Simulation summary

W$_3$Mo (P4/mmm, tetragonal), neutral C interstitial defect (C$_{i}$), periodic cell with 32 atoms by DFT (r2SCAN) => largest displacement of a host atom 0.352 Å
CuAl3 (R-3m), (11-20) surface, 7.0 Å film by MS-B86bl => vacuum work function 4.11 eV
MgZn2S3 (P31m), Cl substituting for S (next to 4 Zn), 1 in 18 by DFT (r2SCAN) => lattice parameter along the a axis 6.755 Å, lattice constant c 6.352 Å, mean dopant–neighbour distance over the 4 closest atoms 2.556 Å, volumetric strain based on volume per atom 1.745 %
MgIr$_2$In (Fm$\bar{3}$m, cubic), (110) surface, slab thickness = 11.1 Å by DFT-PBEsol (remark: doubtful) => density of states within about 0.2 eV of the Fermi energy 0.552 states/eV per atom